Computed values

Pd12V (space group Im-3); GFN1-xTB (tight binding); shear modulus (Hill average): 32.45 GPa; Young's modulus (Hill average): 90.47 GPa; elastic constant C11: 195.5 GPa; elastic constant C12: 115.5 GPa; elastic constant C44: 28.22 GPa; Poisson's ratio (Hill average): 0.394
Fr2NaInF6 (space group Fm-3m), (110) surface, 9.5 Å film; HSE06 hybrid DFT; calculated smallest direct gap: 6.773 eV
AlNbO4 (space group C2/c), (110) surface, 8.6 Å film; WC (remark: doubtful: it includes the strain energy of another functional's geometry); surface energy: 1.78 J/m²
BaO3Zr (space group I4/mcm), calcium incorporated on the zirconium sublattice, 25% Ca-doped; DFT-LDA; net spin moment of the cell: 2 μB; largest spin moment on one atom: 0.259 μB
C2Hf4InZn (space group P-6m2), neutral zinc-on-hafnium antisite defect (site 1 of 2), 32-site supercell; HSE06 hybrid DFT; density of states within about 0.4 eV of the Fermi level: 0.365 states/eV per atom
As2Ga3Sb(110) surface (space group Cmc21), 4.0 Å thick film; r2SCAN meta-GGA; surface energy: 0.47 J/m²
Ca3Ag4Al7 (space group P-1), neutral O interstitial, 28-atom cell; DFT (PBEsol); density of states within about 0.4 eV of the Fermi level: 0.380 states/eV per atom
BIr6ScY (space group F-43m); DFT (PBEsol); longitudinal speed of sound in a polycrystal: 5.172 km/s; transverse speed of sound in a polycrystal: 2.871 km/s; elastic Debye temperature: 389.9 K
Sb2SnTi6, thin (10-10)-oriented layer, approximately 12 Å thick, indexed in the ordered unit cell, with Ta on the outermost Ti sites; DFT-LDA; density of states within about 0.2 eV of the Fermi level: 0.923 states/eV per atom
TaNb2Ru3GeSi2 (space group Amm2); N12; density of states within about 0.4 eV of the Fermi level: 0.711 states/eV per atom
Ca2Ag (space group P-62m); DFT (PBEsol); formation energy: -0.22 eV per atom
Hf2InN (space group R-3m), oxygen incorporated on the nitrogen sublattice, sublattice concentration 1/7; r2SCAN meta-GGA; substitution energy: -0.63 eV
AlCuNi2(100) surface (space group I4/mmm), 9.3 Å thick film; r2SCAN meta-GGA; work function: 4.68 eV
WAs2 (space group Cmc21), (010) surface, 11.7 Å film; r2SCAN meta-GGA; work function: 4.90 eV
ordered ZnSe0.6Te0.4 (space group R3m); Stillinger-Weber (force field); lowest optical phonon at the zone centre (negative if imaginary): 38.12 cm⁻¹
Cr2Se2ClI (space group Pmm2), Br substituting for I, 1 in 4; HSEsol; calculated widest gap near the Fermi level: 0.909 eV; calculated gap between filled and empty levels: 0.909 eV; net spin moment of the cell: 24 μB; largest spin moment on one atom: 3.142 μB